First-principles data

Within RPBE//rev-vdW-DF2, loss of one F atom from adsorbed Al(CH<sub>3</sub>)F<sub>2</sub> to the surface, forming Al(CH<sub>3</sub>)F* and F*, on Al-terminated NiAl(100) (remark: this method puts whole depositions too far uphill) is found to have a reaction energy with each species adsorbed separately of -0.03 eV.

The reaction Si-CH3 + CH3OH → Si-OCH3 + CH4 of one molecule with one Si-CH3 bond in organosilicate glass (SiCOH) with one methyl group to each Si (modelled as Si22C22O33H66) (at one 1.84 Å bond picked as typical, with the attacked Si bonded to 3 O and 1 C, and the leaving C to 3 H and 1 Si at angles of 110°, 111° and 113° to the bond) was studied in PBE0-D3(BJ) on r2SCAN+rVV10 geometries (remark: the same calculation in r2SCAN+rVV10 missed its lab check on reaction energies; the glass is a bond-switching model), where its overall reaction energy from the separated molecule and glass to the reacted glass and gaseous by-product (negative if exothermic) equals -1.15 eV.

Within r2SCAN+rVV10, the reaction F* + H* → HF(g) (recombinative desorption) at two neighbouring top atoms (Si-F and Si-H) on Si(111) surface with all other surface sites capped by H (periodic surface cell, 1.15 nm²) (remark: not checked against measurements) is found to have an overall reaction energy, products separated of 3.34 eV.

Within r2SCAN+rVV10, the reaction F* + H* → HF (ligand's removal by adsorbed hydrogen; following HF → F* + H*) on W(110) surface, no adsorbates or surface termination groups (periodic surface cell, 1.13 nm²) (remark: not checked against measurements) is found to have an overall reaction energy, products separated of 2.19 eV, a ΔE<sub>rxn</sub> (adsorbed products, before desorption) of 1.77 eV and a desorption energy of the gas-phase product of 0.41 eV.

the surface step CCHCHCHCHC* + O* → CCHCHCHCC* + OH* on the (100) face of iridium was studied in rev-vdW-DF2 (remark: not checked against measurements), where its reaction energy with each species adsorbed separately equals -0.36 eV.

Within HSE06-D3(BJ)//r2SCAN+rVV10, the reaction O-H* + O-AlMe(OiPr)* → (O)2Al(OiPr)* + CH4 (later ligand exchange; following O-H* + AlMe2(OiPr) → O-AlMe(OiPr)* + CH4; the grafted Al is bonded to one O and one OH of the surface) on OH-terminated α-cristobalite SiO<sub>2</sub>(101) with 4.9 OH nm⁻² as single silanols (slab area 1.63 nm² per cell) (remark: not checked against measurements) is found to have an energy of reaction including desorption of the gaseous product of -0.48 eV, a reaction energy with the products still adsorbed of -0.65 eV and an E<sub>des</sub> of the gas-phase product of 0.17 eV.

Within rev-vdW-DF2, the reaction CH* → C* + H* on Si-terminated tetragonal WSi2(112) precovered with 4.8 Cl per nm² (cell cross-section 1.24 nm^2) (remark: not checked against measurements) is found to have a reaction energy with each species adsorbed separately of 1.21 eV.

Within r2SCAN+rVV10//rev-vdW-DF2, dissociation of adsorbed cyclo[CH(SiI)CHCHCHCH] into adsorbed Cp and adsorbed SiI on Mo/Si-terminated tetragonal MoSi<sub>2</sub>(110) (remark: not checked against measurements) is found to have a reaction energy with each species adsorbed separately of 0.29 eV.

the reaction HfCpCl2* → HfCl2* + (Cp)* on Si-terminated HfSi(210) (axes b < c < a) was studied in RPBE//rev-vdW-DF2 (remark: this method puts whole depositions too far uphill), where its reaction energy with each species adsorbed separately equals 0.93 eV.

Within PBE0-D3(BJ) on r2SCAN+rVV10 geometries, the reaction Si-O + HBr → Si-Br + H-O of one molecule with one Si-O bond in amorphous SiOCN with 11% H (modelled as Si40O40N18C10H14) (at one 1.63 Å bond picked for a low transition state, with the attacked Si bonded to 4 O, and the leaving O to 2 Si at an angle of 144° to the bond) (remark: the same calculation in r2SCAN+rVV10 missed its lab check on reaction energies; the glass is a bond-switching model) is found to have an overall reaction energy from the free gas molecule and guest-free glass to the product (negative if downhill) of -0.22 eV.

Within RPBE//r2SCAN+rVV10, the reaction TiCl4 → TiCl3* + Cl* (dissociative adsorption) on bare beta-Ga<sub>2</sub>O<sub>3</sub>(010) (periodic surface cell, 1.37 nm²) (remark: not checked against measurements) is found to have a reaction energy for the lowest-energy site found, from separated reactants to product of -2.51 eV.

dissociation of adsorbed Si<sub>2</sub>H<sub>6</sub> into adsorbed SiH<sub>3</sub>SiH<sub>2</sub> and adsorbed H on Si-terminated MnP-type RhSi(011) (axes b < a < c) precovered with 12.6 Si atoms/nm² (cell cross-section 1.58 nm^2) was studied in rev-vdW-DF2 (remark: not checked against measurements; the search may have missed a lower arrangement of the layer), where its reaction energy with each species adsorbed separately equals -0.78 eV.

The etch step F2(g) → F (on a further Ge) + F (on the site's neighbour Ge and the site's own Ge), with the surface's Ge-Ge (the named bond) parted (the first reaction of F2 near the Ge-Ge back bond of (*Ge)2GeF2; once the site has reacted with 1 HF) on (111)-oriented germanium in which every top surface atom carries one H atom (supercell cross-section 1.25 nm²) was studied in HSE06-D3(BJ)//r2SCAN+rVV10 (remark: not checked against measurements), where its reaction energy from separated reactants to product equals -4.24 eV.

Within RPBE//rev-vdW-DF2, the reaction SiH(CH3)3* → SiH(CH3)2* + CH3* on Pt(111) (remark: not checked against measurements) is found to have a reaction energy with each species adsorbed separately of -0.69 eV.

Within rev-vdW-DF2 on r2SCAN+rVV10 geometries, the reaction Si-O + HCl → Si-Cl + H-O of one molecule with one Si-O bond in amorphous Si4O5N2 (mean over 3 typical bonds) (remark: the same calculation in r2SCAN+rVV10 missed its lab check on reaction energies; a learned potential made the glass; many such bonds gave no path; at some sites the attacked bond doesn't fully break) is found to have an overall reaction energy from the free gas molecule and guest-free glass to the product (negative if downhill) of 1.30 eV.

loss of one Cl atom from adsorbed Al(CH<sub>3</sub>)Cl<sub>2</sub> to the surface, forming Al(CH<sub>3</sub>)Cl* and Cl*, on Al-terminated Ni<sub>2</sub>Al<sub>3</sub>(10-11) was studied in RPBE//rev-vdW-DF2 (remark: this method puts whole depositions too far uphill), where its reaction energy with each species adsorbed separately equals 0.10 eV.

loss of one H atom from adsorbed SiH<sub>2</sub>Br<sub>2</sub> to the surface, forming SiHBr<sub>2</sub>* and H*, on Si-terminated Mo<sub>5</sub>Si<sub>3</sub>(110) was studied in optB88-vdW//rev-vdW-DF2 (remark: not checked against measurements), where its reaction energy with each species adsorbed separately equals -0.85 eV.

the reaction CoCl2* + Si* → CoCl* + SiCl* on Co/Si-terminated CoSi(100) precovered with 13.7 Si per nm² (cell cross-section 1.17 nm^2) was studied in RPBE//rev-vdW-DF2 (remark: this method puts whole depositions too far uphill; it may split as it lands; the surface itself rearranges; the layer rearranges into a higher form than its reference, and a lower one may exist), where its reaction energy with each species adsorbed separately equals -1.13 eV.

Within r2SCAN+rVV10//rev-vdW-DF2, the reaction MoOCl3* → MoOCl2* + Cl* on Si-terminated Mo3Si(110) precovered with 17.7 Si per nm² (1.35 nm² cell) (remark: this method puts whole depositions too far uphill; the surface itself rearranges; an adsorbed state may be short-lived; the search may have missed a lower arrangement of the layer) is found to have a reaction energy with each species adsorbed separately of -0.72 eV.

decomposition of Al(CH₃)Cl₂* to AlCl₂* + CH₃* on D0₂₃-structured (I4/mmm) ZrAl₃(110) with Al termination was studied in RPBE//rev-vdW-DF2 (remark: this method puts whole depositions too far uphill), where its reaction energy with each species adsorbed separately equals 0.23 eV.

SiHN(C(CH<sub>3</sub>)(NCH(CH<sub>3</sub>)<sub>2</sub>))(CH(CH<sub>3</sub>)<sub>2</sub>)* → SiN(C(CH<sub>3</sub>)(NCH(CH<sub>3</sub>)<sub>2</sub>))(CH(CH<sub>3</sub>)<sub>2</sub>)* + H* on Ni/Si-terminated NiSi(010) (axes b < a < c) was studied in r2SCAN+rVV10//rev-vdW-DF2 (remark: not checked against measurements; the surface itself rearranges), where its reaction energy with each species adsorbed separately equals -0.66 eV.

the loss of one H atom from adsorbed Si<sub>2</sub>H<sub>6</sub> to the Ru(10-15) surface, leaving SiH<sub>3</sub>SiH<sub>2</sub>* and H*, at an oxygen precoverage of 8.9 atoms per nm² (cell cross-section 1.35 nm^2) was studied in RPBE//rev-vdW-DF2 (remark: not checked against measurements; it may split as it lands; the layer rearranges into a higher form than its reference, and a lower one may exist; an adsorbate has partly split; an adsorbed state may be short-lived; the search may have missed a lower arrangement of the layer), where its reaction energy with each species adsorbed separately equals -0.75 eV.

Within rev-vdW-DF2, SiH<sub>3</sub>CH<sub>3</sub>* → CH<sub>3</sub>* + SiH<sub>3</sub>* on silicon-terminated C54-TiSi<sub>2</sub>(111) with 5.9 preadsorbed I/nm² (cell cross-section 1.36 nm^2) (remark: not checked against measurements; the surface itself rearranges; the layer has a lower arrangement that the search missed) is found to have a reaction energy with each species adsorbed separately of 0.11 eV.

Within optB88-vdW//rev-vdW-DF2, the reaction Mo(HN(CH3)2)(N(CH3)2)3N* → Mo(N(CH3)2)3N* + HN(CH3)2* on Mo/N-terminated β-Mo2N(001) (remark: this method puts whole depositions too far uphill) is found to have a reaction energy with each species adsorbed separately of -1.62 eV.